With HSE, we obtain for IrGe₂ [Pnnm] an E_form of -0.3 eV per atom.
Calculations on Tl₃Cd₂Cl₇ [I4/mmm] with HSE yield a lowest ω_opt(Γ) (< 0 if imaginary) of -26.43 cm-1.
With HSE, we obtain for Ag₂AuTlTiS₄ [P4̄2m] an E_form of -0.6 eV per atom.
Calculations on GdCoSi [P4/nmm] with GGA-PBEsol yield a net magnetic moment μ of 2.4 μ_B/atom.
Calculations on BiN₂F₅ [Immm] (+1.2% shear strain between [010] and [100]) with G0W0+BSE yield a binding energy Eb of the lowest-energy direct exciton of 3.548 eV, an energy of the first bright exciton of 4.177 eV and a refractive index n at 589 nm with electron-hole interaction of 1.458.
With AK13, we obtain for Cd3Zn3S5Se [P3m1] (on the lattice of Mg3Zn3S5Se) an average electronic part of the relative permittivity of 4.871 and a directionally averaged long-wavelength refractive index of 2.207.
Calculations on Ti₃Si [I4/mmm] with HSE yield a lowest ω_opt(Γ) (< 0 if imaginary) of 197.0 cm-1.
With PET-OMAD-S (machine-learned potential), we obtain for Al₄PAs₂Sb [P4̄2m] a B0 of 66 GPa.
Calculations on In₃Al₂AsSb₄ [R3m] (at 1 GPa) with HSE yield a theoretical minimum direct energy gap of 0.363 eV.
With r²SCAN, we obtain for BaPtCuZn [R3m] an ab-plane electron-phonon resistivity at room temperature of 18.44 uOhm cm, a phonon-induced electrical resistivity in the c direction at room temperature of 80.79 uOhm cm, an electron-phonon coupling parameter of 0.383 and an electron mean free path at room temperature of 8.503 nm.
With mBJ, we obtain for SnGeS4 [I-4] (+1.5% biaxial strain in the (100) plane) a theoretical minimum direct energy gap of 3.220 eV.
Calculations on L12 ZrRh3 [Pm-3m] (+3.6% biaxial strain in the (111) plane, other dimensions held) with HSE yield an electronic density of states near the Fermi level (within about 0.2 eV) of 0.602 states/eV per atom, a ⟨vF⟩ of 5.856 10⁵ m/s, an energy relative to the unstrained structure of 61.81 meV/atom and a mean in-plane stress σ∥ (positive = tensile) of 16.69 GPa.
With GGA-PBEsol, we obtain for ScHfRhZn [P4mm] a ρ × λ parallel to the c axis of 14.43 10⁻¹⁶ Ω m², a Poisson's ratio (Voigt–Reuss–Hill average) of 0.344, a longitudinal wave velocity of the polycrystalline aggregate of 4.328 km s⁻¹, a transverse sound velocity vt of the polycrystalline aggregate of 2.108 km s⁻¹ and a Debye temperature from elastic wave velocities of 273.4 K.
Calculations on In2Ga2As3Sb [P3m1] with PET-OMAD-S (machine-learned potential) yield a volume per atom of 27 Å³ per atom.
Calculations on TaVMoRu [P4mm] (+1.5% biaxial strain in the (100) plane, other dimensions held) with GGA-PBEsol (remark: without LO-TO splitting) yield a highest phonon wavenumber at q = 0 (without LO–TO splitting) of 291 cm-1.
Calculations on Al3AsSb2 [I-4m2] with GGA-PBEsol yield an E_form of -0.2 eV per atom.
With GGA-PBEsol, we obtain for Hf₂NbRh₆Zn₃ [Immm] (-2.25% uniaxial strain along [010], other dimensions held) a lowest ω_opt(Γ) (< 0 if imaginary) of 69.59 cm-1.
With PET-OMAD-S (machine-learned potential), we obtain for NbWTi2C4 [R3m] a lowest ω_opt(Γ) (< 0 if imaginary) of 87.39 cm-1.
With optB86b-vdW, we obtain for Hf2TaIn [P4/mmm] a volume per atom of 21 Å³ per atom.
With r²SCAN, we obtain for Ca₃MgF₈ [Immm] a total (electronic + ionic) dielectric constant of 6.
Calculations on CuAlSTe [I2₁2₁2₁] with HSE yield a theoretical minimum direct energy gap of 1.786 eV.
With PBEsol+D3, we obtain for ordered Mg₀.₅Zn₀.₅Se [R3m] (remark: doubtful: it includes the strain energy of another functional's geometry) an E_form of -0.9 eV per atom.
Calculations on BiGa₂Al₃As₆ [P3m1] (on the lattice of InGa2Al3As6) with GGA-PBEsol yield a lowest ω_opt(Γ) (< 0 if imaginary) of -33.72 cm-1.
Calculations on alpha′-Ag3In [Pm-3m] (-0.5% uniaxial strain along [111]) with WC yield an electronic density of states near the Fermi level (within about 0.2 eV) of 0.298 states/eV per atom and a ⟨vF⟩ of 12.22 10⁵ m/s.